First-principles data

We ran r²SCAN+rVV10 on non-crystalline SiLaON (34.9 at.% Si, 5.7 at.% La, 21.4 at.% O and 38 at.% N) (remark: a learned potential made the glass) and found that its density is 3.554 g/cm³, its Young's modulus is 161 GPa, its mean coordination of the cations is 4.46, its mean bond length is 1.921 Å and its formation energy is -1.82 eV/atom.
When amorphous Si oxynitride with 62% N is calculated with r²SCAN+rVV10 (remark: a learned potential made the glass), the density is 2.924 g/cm³, the Young's modulus is 202 GPa, the mean coordination of the cations is 4.04, the mean bond length is 1.711 Å and the formation energy is -1.68 eV/atom.
We ran r²SCAN+rVV10 on non-crystalline tantalum zirconium germanium oxide (Ta0.4Zr0.4Ge0.2O2.2) (remark: a learned potential made the glass) and found that its density is 6.280 g/cm³, its Young's modulus is 100 GPa, its mean coordination of the cations is 5.78, its mean bond length is 2.016 Å and its formation energy is -3.01 eV/atom.
We ran r²SCAN+rVV10 on non-crystalline Te-S-Ge (32 at.% S and 18 at.% Ge, balance Te) (remark: a learned potential made the glass) and found that its density is 4.486 g/cm³, its Young's modulus is 19.6 GPa, its mean coordination is 2.45, its mean bond length is 2.499 Å and its formation energy is -0.0772 eV/atom.